Calculated properties

According to PET-MAD-S 1.6 (machine-learned potential), SnCd₂Pb₂Se₅ (space group R3m) has an enthalpy of formation of -0.61 eV atom⁻¹.
At the r²SCAN level, Sr₃BaSeTe₃ (space group Amm2) ((010) in-plane biaxial strain of -2%) shows a calculated lowest direct band-gap energy E_dir of 2.021 eV.
At the PBEsol level, Lu₄Cu₄Se₇S (space group Imm2) shows a calculated lowest direct band-gap energy E_dir of 1.256 eV.
According to r²SCAN, PdV₅ (space group C2/m) ((001) in-plane biaxial strain of -0.75%) has a lattice constant a of 9.353 Å, a cell length b of 3.020 Å, a c-axis lattice parameter of 5.966 Å, a density of 7.497 g/cm3, an average nearest-neighbor distance ⟨dNN⟩ of 2.548 Å and a min. Pd–1NN distance of 2.636 Å.
At the HSE06 level, Ni₄Co₃Fe₂ (space group C2/m) shows a calculated band gap of 0.00 eV.
According to HSE06, Al₄InYSc₆N₁₂ (space group Cm) has a calculated lowest direct band-gap energy E_dir of 3.796 eV.
According to HSE06+BSE, ZrHfBa₂F₁₂ (space group C222) (+1.5% equibiaxial strain in (100), other strain components zero) has a binding energy E_bind of the lowest momentum-direct exciton of 2.486 eV, a lowest dipole-allowed exciton energy of 7.234 eV and a refractive index at 589 nm including excitonic effects of 1.615.
At the LAK level, ScYSe (space group P4/nmm) ((001) in-plane biaxial strain of -0.8%) shows a near-Fermi-level density of states (DOS, window half-width ≈ 0.2 eV) of 0.710 states/eV per atom.
At the PBEsol+DMFT level, anti-CdI2-type dititanium monoxide (-1% [11̄00] uniaxial strain) shows a maximum dynamically screened moment of a d shell in the paramagnetic state of 0.029 μ_B, a largest instantaneous d-shell magnetic moment of 1.575 μ_B and an effective mass enhancement of 1.221.
At the optB88-vdW level, HfS₂O₆ (space group P3̄m1) shows an average electron effective mass of 0.82 m_e.
According to r2SCAN+rVV10, AlBNP (space group C2/m) (15 GPa) has a maximum first-shell bond length around aluminum of 2.032 Å and a ΔV/V0 of -10.34 %.
According to r²SCAN, In₄Pt₃Pd (space group Im3̄m) has a V/N of 17.6 A^3/atom.